DFT results

Compound  Space group  System  Theory  Result
Bi$_{2}$O$_{2}$Se  I4/mmm  electrons  HSE06 + SOC  thermoelectric power (TEP) at 600 K with doping of 1e+18 per cubic centimetre -394 μV K⁻¹; thermoelectric power (TEP) at 600 K with doping of 1e+19 per cubic centimetre -207 μV K⁻¹; thermoelectric power (TEP) at 600 K with doping of 1e+20 per cubic centimetre -96 μV K⁻¹
Mg$_{3}$TeO$_{6}$  R-3  at 300 kelvin  DFT-r2SCAN  phonon frequency at which cumulative κ$_{lat}$ reaches 50% of the total 82 cm^-1; phonon frequency at which cumulative κ$_{lat}$ reaches 90% of the total 176 cm^-1
trirutile Ta$_{2}$CoO$_{6}$  -  at 300 kelvin  r2SCAN+U  lattice thermal conductivity (k$_{L}$) 6.2 W/(m·K); monoisotopic lattice thermal conductivity 6.2 W/(m·K); lattice thermal conductivity at a grain size of 100 nm 4.5 W/(m·K); thermal diffusivity of the lattice 2.2 mm²/s; C$_{V}$ per unit volume 2.75 MJ/(m³ K); heat-capacity-weighted anharmonic phonon linewidth as a percentage of frequency 3.1
MgHgS$_{2}$ (magnesium mercury sulfide)  Cm  -  DFT-r2SCAN  specific heat at constant volume at 298 K 0.314 J g⁻¹ K⁻¹